According to r2SCAN, MnFe3Al2 (space group Cmmm, no. 65) has a net spin moment of 1.71 μ_B/atom.
According to r2SCAN+U, Ni16GeSi15O48 (space group P1, no. 1) has a K0 of 125 GPa.
At the HSE06 with spin-orbit coupling where it matters, averaged at 300 K, over all directions level, Al27BiP26 (space group F-43m, no. 216) (carriers: holes) shows an average hole effective mass (HSE06) of 0.71 m_e.
At the r2SCAN+rVV10 level, monoclinic GaAlO3 (space group C2/m, no. 12) shows an average volume per atom of 9.8 Å3/atom.
At the r2SCAN+U level, PdCrTiO6 (space group P4_2nm, no. 102) shows a G of 88 GPa and a modulus of elasticity in tension of 234 GPa.
At the r2SCAN level, KYRuH6 (space group F-43m, no. 216) shows an enthalpy of formation of -0.49 eV atom⁻¹.
At the LDA level, UZrC2 (space group R-3m, no. 166) shows an average volume per atom of 13.5 Å3/atom.
At the r2SCAN+rVV10 level, BaNi (space group R-3m, no. 166) shows an enthalpy of formation of 0.04 eV atom⁻¹.
According to r2SCAN+rVV10, the CaLa2Se4 (211) surface (space group I-42d, no. 122) has a specific surface energy of 0.80 J/m².
According to r2SCAN, HgAl2O4 (space group Fd-3m, no. 227) has a density ρ of 7.00 g/cc, a formation energy ΔEcp relative to the most competing phases of 104 meV/atom and a cohesion energy of 5.08 eV atom⁻¹.
According to r2SCAN+U, Bi2FeGaO6 (space group P1, no. 1) has a G of 46 GPa and a modulus of elasticity in tension of 116 GPa.
According to r2SCAN+rVV10, the HgBeS2 (110) surface (space group I-42d, no. 122) has a depth of the conduction band minimum below the vacuum level in semilocal DFT of 4.11 eV and an ionisation energy I at the semilocal level of 6.11 eV.